First-principles data

compound, space group, system, method, formation energy from the elements [eV/atom]
In(CN₂)F, Cmmm, -, r2SCAN meta-GGA, -0.76
Na₂NbSbO₆, P2₁/c, -, r2SCAN meta-GGA, -2.25
Th₂MoO₅, I4/m, -, r2SCAN meta-GGA, -3.42
MgAuScO3, P21/m, -, r2SCAN meta-GGA, -2.59
KLu₂Te₄, R3̄m, -, r2SCAN meta-GGA, -1.35
ZrP, Fm-3m, -, r2SCAN+rVV10, -1.53
Dy₅Lu₃Ir₂Al₂, F4̄3m, -, r2SCAN meta-GGA, -0.61
skutterudite Sn3Ir2Se3, R-3, -, r2SCAN+rVV10, -0.53
Mo₂₆Sb, Im3̄m, -, DFT-LDA, 0.02
Ca₄NiSn₈P₈, R3̄m, -, r2SCAN meta-GGA, -0.52
Rb4TiNb18O49, Immm, -, r2SCAN meta-GGA, -2.87
Fe₂(SeO₄)₃, R3̄, -, r2SCAN+U, -1.02
zinc-blende FeC, -, -, r2SCAN+rVV10, 0.63
Zn₂Be₄SeS₅, Cm, -, r2SCAN+rVV10, -1.09
NbSeS, P321, -, rev-vdW-DF2, -0.99
Zr2FeAl3, P63/mmc, -, r2SCAN meta-GGA, -0.51
delafossite AgAlO₂, R3̄m, -, HSE06 hybrid DFT, -2.03
B3C26N3, R3m, -, r2SCAN+D4, -0.15
K₅AgPb₃I₁₂, Pm, -, HSEsol, -1.09
Tl2Ce2O7, Fd-3m, -, r2SCAN meta-GGA, -2.02
Ti₂In₅, P4/mbm, -, r2SCAN meta-GGA, -0.25
LiMg2Al2PTe4, C2, -, r2SCAN meta-GGA, -0.86
Zn₅Ga₁₀Ge₅As₆P₁₄, P1, -, r2SCAN meta-GGA, -0.38
defect chalcopyrite HgGa2S4, I-4, -, r2SCAN meta-GGA, -0.68
RbCa₂₃BiZr₃O₃₂, Cm, -, r2SCAN0, -3.12
Ti₅CN₃, R3m, -, r2SCAN meta-GGA, -1.59
K2BiS2, P21/c, -, r2SCAN+rVV10, -0.96
La₂Mo₂O₇, Pnnm, -, r2SCAN+U, -2.85
Cu₁₅Al₁₅TeS₂₉, Pm, spin-unpolarized, r2SCAN meta-GGA, -0.93
La2Ce3N6, C2/m, -, r2SCAN meta-GGA, -1.48
CuInF6, R-3, -, HSE06+D3, -2.03
Zr₃₂N₄₃, C2/m, -, r2SCAN meta-GGA, -1.76